Simulation summary

Within PBEsol on r2SCAN+rVV10 geometries, the 5-cation-layer unsupported (011) slab of polar Pmn2_1 HfO₂ (indices based on a 3.4 × 5.1 × 3.8 Å unit cell, +1.5% in-plane biaxial strain, no adsorbates) (remark: not checked against measurements; includes the effect of the field from its faces' net charge) is found to have a (E_slab − N·E_bulk)/(2A), with E_bulk at the same strain as the slab of 1.249 J m-2 and a total energy referenced to the zero-strain bulk monoclinic phase (space group P21/c) of 479.4 meV per cation.
Within one-shot HSE06 on r2SCAN+rVV10 orbitals and geometries, a vacuum-separated Hf₀.₅Zr₀.₅O₂ (010) slab containing 2 cation planes and constructed from the non-centrosymmetric orthorhombic structure (space group Pca2_1) (polar axis along c, alternating Hf and Zr planes, clean surfaces) (remark: not checked against measurements; the film left that phase as it relaxed, and what it became depends on the search) is found to have a surface excess energy per unit area relative to the parent crystal, averaged over both sides of 1.584 J m-2 and an E_rel (reference: bulk monoclinic P21/c) of 1379.1 meV per cation.
Within r2SCAN on r2SCAN+rVV10 geometries, a freestanding ZnO thin film with (0001) orientation and 2 cation layers derived from the wurtzite structure (P63mc) (bare, faces named by its polarization as cut) (remark: not checked against measurements; the film left that phase as it relaxed, and what it became depends on the search) is found to have a surface excess energy per unit area relative to the parent crystal, averaged over both sides of 0.793 J m-2, an energy relative to bulk wurtzite (P63mc) of 447.6 meV per cation and a vacuum level of the positively polarized surface relative to the negatively polarized surface of -0.02 eV.
a free-standing (111) film of 5 cation layers cut from polar orthorhombic (Pca21) ZrO2 (polar axis c, with 1 × (3 O replaced by 2 N) on each face per 46 Å² cell) was studied in PBEsol on r2SCAN+rVV10 geometries (remark: not checked against measurements; includes the effect of the field from its faces' net charge; it may have no barrier to the lower form; only metastable), where its slab excess energy over the bulk crystal and isolated NH₃ and H₂O at 0 K, divided by the combined area of both faces equals 2.928 J m-2, its energy with respect to the bulk monoclinic (P21/c) phase and isolated NH₃ and H₂O molecules at 0 K equals 888.5 meV per cation and its reaction energy per 3 O replaced by 2 N in the bare film, consuming NH₃ and releasing H₂O (negative if favorable) equals 4.675 eV.
Within r2SCAN on r2SCAN+rVV10 geometries, a free-standing (100) film of 2 cation layers cut from body-centred tetragonal (P42/mnm) AlN (clean slab, indexed to a 5.3 × 5.3 × 3.1 Å bulk cell) (remark: not checked against measurements; the film left that phase as it relaxed, and what it became depends on the search) is found to have a surface excess energy per unit area relative to the parent crystal, averaged over both sides of 1.448 J m-2, an energy relative to bulk wurtzite (P63mc) of 801.6 meV per cation and a size of the vacuum-level shift from one face to the other of 0.00 eV.
a free-standing (001) film of 2 cation layers cut from β (C2/m) Ga2O3 (indexed on a 12.2 × 3.0 × 5.8 Å cell, bare) was studied in PBEsol on r2SCAN+rVV10 geometries (remark: not checked against measurements; the film left that phase as it relaxed, and what it became depends on the search), where its surface excess energy per unit area relative to the parent crystal, averaged over both sides equals 0.848 J m-2, its energy relative to the bulk β (C2/m) phase equals 492.8 meV per cation and its size of the vacuum-level shift from one face to the other equals 0.00 eV.